First-principles data

NiB (P2₁/m) | PET-OMat-S (machine-learned potential) | highest Γ-point phonon frequency of the simulation cell: 754.7 cm-1
CaYPd₆Au₄ (Immm) | r2SCAN meta-GGA | formation energy from the elements: -0.53 eV per atom